With SOGGA, we obtain for a (110) slab of PtAu4Ag4 (I4/mmm) (12.1 Å film) a work function φ of 4.8 eV.

Calculations on a (110) slab of Hf5NbRh4 (P4/mmm) (7.0 Å film) with vdW-DF2 yield a work function φ of 4.4 eV.

With r²SCAN, we obtain for a (110) film of NbWMo (about 8 Å thick ({10-10} on the underlying hexagonal axes), with Al for the outermost W) a work function φ of 4.0 eV.

With HSE, we obtain for a (11-20) slab of Zr2AlC (R-3m) (9.9 Å film) a work function φ of 3.0 eV.